Computed values

[r2SCAN+rVV10] CdPSe3/PtSSe van der Waals heterostructure: Eb = 13.7 meV/Å², d_interlayer = 3.53 Å, dipole-induced potential step at the interface = -0.0969 eV
[r2SCAN+rVV10] silver aluminum telluride (101) [I-42d]/copper indium oxide (01-12) [R-3m] interface: work of separation W_sep = 0.851 J m⁻², smallest cross-interface atomic separation = 1.80 Å, interfacial dipole shift = 0.510 eV
[r2SCAN+rVV10] Fm-3m Al(100) on I-42d CdSiAs2(110): smallest cross-interface atomic separation = 2.45 Å, interfacial dipole shift = -0.243 eV
[r2SCAN+rVV10] Cu6Sn5(110) [C2/c]/calcium sulfide (100) [Fm-3m] interface (remark: this method failed a lab check: work of separation): work of separation W_sep = 0.688 J m⁻²
[r2SCAN+rVV10 with HSE06 band edges] potassium(110) [Im-3m]/indium phosphide (110) [F-43m] stack (remark: this method failed a lab check: a barrier's change between two metals on one substrate): electron injection barrier = -0.111 eV, hole injection barrier = 1.49 eV
[r2SCAN+rVV10] AsB2P [I-42d, no. 122]: D_calc = 4.21 g/cm³, formation energy with respect to competing phases = 9 meV atom⁻¹, cohesion energy = 5.11 eV atom⁻¹
[r2SCAN meta-GGA] CaMg5Zn2 [Immm, no. 71], (0 1 0) face: surface energy γ = 0.79 J m⁻²
[r2SCAN+rVV10 with HSE06 band edges] monolayer Sb2Te3 on PtTe (remark: this method failed a lab check: a barrier's change between two contacts, against spectra): electron injection barrier = 0.254 eV, hole injection barrier = 0.480 eV
[r2SCAN+rVV10 with HSE06 band edges] Ga2AsP(100) [P-4m2] [zincblende (110)]/ScAl3N4(010) [Cm] [wurtzite (11-20)]: barrier height for holes going from Ga2AsP to ScAl3N4 = 1.97 eV, barrier height for electrons going from ScAl3N4 to Ga2AsP = -1.31 eV
[r2SCAN+rVV10] zirconium germanate (001) [I41/a]/yttrium platinum antimonide (100) [F-43m] interface: work of separation W_sep = 1.05 J m⁻², smallest cross-interface atomic separation = 2.09 Å, interfacial dipole shift = 0.522 eV
[r2SCAN+rVV10] gallium arsenide (100) [F-43m]/distrontium silicide (001) [Pnma] interface: work of separation W_sep = 1.37 J m⁻², smallest cross-interface atomic separation = 2.37 Å, interfacial dipole shift = 2.00 eV
[r2SCAN meta-GGA] alumina/W3Bi interface (remark: a learned potential made the glass): work function of the metal surface exposed by separating the interface = 4.07 eV, unrelaxed work of adhesion = 0.235 J m⁻²
[r2SCAN meta-GGA] BaZnS2 [Pnma]: calculated E_gap = 2.30 eV
[r2SCAN+rVV10] Pm-3m SrZrO3(100) on P-6m2 InSe(0001): work of separation W_sep = 0.351 J m⁻², smallest cross-interface atomic separation = 3.05 Å, interfacial dipole shift = 0.186 eV
[r2SCAN+rVV10] Sb(0001) on Ca-ended CaTiO3(010) (orthorhombic perovskite structure) (remark: this method failed a lab check: a work of adhesion's change between two substrates): work of separation W_sep = 0.370 J m⁻², adhesion work (no more than twice the surface energy of the metal) = 0.368 J m⁻², equilibrium wetting angle θeq = 77.0 degrees
[r2SCAN+rVV10 with HSE06 band edges] I4/mmm BaO2(001) on P2/c GdTaO4(001) (remark: 4f levels left out): barrier height for holes going from BaO2 to GdTaO4 = 1.34 eV, barrier height for electrons going from GdTaO4 to BaO2 = -0.408 eV